Simulation summary

formula & system & functional & remark & result \\
\hline
Co at the coincidence interface of Ru(0001) with Si-terminated 3C-SiC(111) & one solute atom per 0.76 nm², matched at 4:3 surface cells, rotated by 30°, SiC strained by 1.4% and 1.4% & r2SCAN & not checked against measurements; an idealized interface, with no sites tried inside the SiC; includes a transfer of charge that parted faces wouldn't have & free-surface segregation energy from a substitutional site in bulk Ru (negative if bound) (solute on the SiC fracture surface) -0.07 eV \\
Mo impurity at the (11-22) symmetric tilt boundary with [1-100] tilt axis in hexagonal close-packed Ru & one segregated atom for every 0.95 nm² of boundary & r2SCAN & not checked against measurements; the host has moments that may be an artifact & free-surface segregation energy from a substitutional site in bulk Ru (negative if bound) (solute at its most stable site on either fracture surface) -0.28 eV \\
P at the coincidence interface of Ru(0001) with Ti-terminated TiN(111) & one solute atom per 1.01 nm², matched at 16:13 surface cells, rotated by 13.9°, TiN strained by 0.3% and 0.3% & r2SCAN & not checked against measurements; an idealized interface, with no sites tried inside the TiN; the conductor would break within itself first & free-surface segregation energy from a substitutional site in bulk Ru (negative if bound) (solute on the Ru fracture surface) -2.64 eV \\
Cl at the coincidence interface of Ru(0001) with β-Si3N4(0001) & one solute atom per 1.58 nm², matched at 25:3 surface cells, rotated by 30°, Si3N4 strained by 2.6% and 2.6% & r2SCAN & not checked against measurements; an idealized interface, with no sites tried inside the Si3N4 & free-surface segregation energy from a substitutional site in bulk Ru (negative if bound) (solute on the Ru fracture surface) -6.34 eV \\